DFT results

triclinic Ag₂Pt₃ [P1], substitutional Mg impurity at the Ag site (Mg_Ag) (site 3 of 4), 1/12 substitution by r2SCAN => DOS near E_F (about ±0.4 eV) 0.737 states/eV per atom
tetragonal Ni₄CoFe₅ [P4/m] by PBEsol (remark: without LO-TO splitting) => top zone-centre optical mode 307 1/cm